When Zr2Pd2InP (space group I-42d) is calculated with r2SCAN (remark: doubtful), the electron band mass is 0.55 m_e. When Y2S2Te (space group No. 139) is calculated with PBEsol, the electron band mass is 0.23 m_e. We ran r2SCAN on defect chalcopyrite HgGa2Se4 (+3% uniaxial strain along [001], other dimensions held) and found that its electron band mass is 0.14 m_e. When HfZr2Pt4Sb4 (space group No. 121) is calculated with r2SCAN, the electron band mass is 0.29 m_e. When Cs4CdZnGe2 (space group C2/m) (+1.5% biaxial strain in the (001) plane) is calculated with PBEsol (remark: doubtful: the gap is so narrow that the bands may be inverted), the electron band mass is 0.38 m_e. We ran PBEsol on CaGe2S3 (space group No. 139) (on the lattice of CaSn2S3) and found that its electron band mass is 0.19 m_e. We ran r2SCAN on Sc6S2OSe6 (space group No. 44) (remark: doubtful) and found that its electron band mass is 1.52 m_e. When C4H5F2NO2 (space group P21/c) (at 4.5 GPa) is calculated with rVV10, the electron band mass is 2.86 m_e. When wurtz-stannite Ag2CdSiS4 is calculated with PBEsol, the electron band mass is 0.18 m_e. We ran vdW-DF-cx on C5H7N11O6 (space group No. 2) (at 1 GPa) (remark: doubtful) and found that its electron band mass is 5.26 m_e. We ran PBEsol on Li3NbSeTe3 (space group R3m) and found that its electron band mass is 1.32 m_e. We ran TASK on GaBN2 (space group No. 187) (at 4 GPa) and found that its electron band mass is 0.54 m_e. When KScBi2O6 (space group No. 146) is calculated with PBEsol, the electron band mass is 0.42 m_e. Experimentally, unstrained WO3 (P21/c) has an electron mass of 0.9 m_e (298 K, approximate value). We ran vdW-DF3-opt1 on tetragonal WO3 (space group No. 130) (+1.5% uniaxial strain along [001]) (remark: doubtful: the result may have an error that comes from the set-up or the analysis) and found that its electron band mass is 0.29 m_e. We ran PBEsol on CsNa2TaSe3O (space group No. 8) (at 2 GPa) (remark: doubtful) and found that its electron band mass is 1.54 m_e. When Ca4ZnTe4S (space group No. 71) is calculated with LDA, the electron band mass is 0.96 m_e.